Simulation summary

| compound | space group | system | functional | remark | result |
|---|---|---|---|---|---|
| PdB | Cmcm | - | PBEsol | - | N(E) within ~0.2 eV of EF 0.330 states/eV per atom; average band velocity magnitude at EF 5.436 10⁵ m/s |
| CoAg | R-3m | - | PBEsol+SOC | - | N(E) within ~0.2 eV of EF 1.145 states/eV per atom; largest on-site spin moment 1.757 μB; largest absolute orbital contribution to an atom's magnetic moment 0.094 μB |
| BaAs3 | C2/m | uniaxial ε_[001] = +2%, ε⊥ = 0 | AM05 | - | N(E) within ~0.2 eV of EF 0.120 states/eV per atom; energy difference ΔE with respect to the unstrained lattice 2.076 meV per atom; stress along the uniaxial loading direction (positive for tension) 1.142 GPa |
| Ru6PtNi2 | P-3m1 | - | AM05 | - | N(E) within ~0.2 eV of EF 1.272 states/eV per atom |
| delta-NbNi3 | - | shear strain of +0.75% between the [010] and [100] directions | PBEsol | - | N(E) within ~0.2 eV of EF 0.649 states/eV per atom; energy difference ΔE with respect to the unstrained lattice 0.137 meV per atom; shear stress 0.474 GPa |
| CoPdFe | Imm2 | - | PBEsol | - | N(E) within ~0.2 eV of EF 1.096 states/eV per atom; average band velocity magnitude at EF 2.568 10⁵ m/s; near-EF spin polarization -73.35 %; largest on-site spin moment 2.743 μB |
| CaMgNiGa2 | P4/mmm | - | PBEsol | - | N(E) within ~0.2 eV of EF 0.507 states/eV per atom |
| W2GaC | R-3m | - | r²SCAN-L | - | N(E) within ~0.2 eV of EF 0.752 states/eV per atom; average band velocity magnitude at EF 3.494 10⁵ m/s |
| Ag5Au2 | I4/mmm | -1% biaxial strain in the (100) plane | r2SCAN | doubtful: the k-mesh, or the interpolation on it, may be too coarse | N(E) within ~0.2 eV of EF 0.230 states/eV per atom |
| AgCu | R-3m | +0.75% uniaxial strain parallel to [0001] | LDA | - | N(E) within ~0.2 eV of EF 0.290 states/eV per atom; average band velocity magnitude at EF 12.13 10⁵ m/s |
| Ca5Pb4Al | P4/mmm | - | r²SCAN+rVV10 | - | N(E) within ~0.2 eV of EF 0.359 states/eV per atom |
| CoGe2 | C2/m | (001) biaxial strain, ε∥ = +3%, ε⊥ = 0 | r²SCAN+rVV10 | - | N(E) within ~0.2 eV of EF 0.525 states/eV per atom |
| BeHgCuSe3 | Imm2 | cell parameters taken from BeHgCuS3 | PBEsol | - | N(E) within ~0.2 eV of EF 0.284 states/eV per atom |
| CrMoAs2 | Pmc21 | - | HSE06 | - | N(E) within ~0.2 eV of EF 0.396 states/eV per atom |
| CoRhAl | F-43m | cell parameters taken from CoCuAl | LDA | - | N(E) within ~0.2 eV of EF 0.790 states/eV per atom; average band velocity magnitude at EF 3.298 10⁵ m/s; near-EF spin polarization -55.94 %; largest on-site spin moment 1.479 μB |
| Sr3Zn4Si2 | C2/m | at 1.5 GPa | r2SCAN | - | N(E) within ~0.2 eV of EF 0.422 states/eV per atom |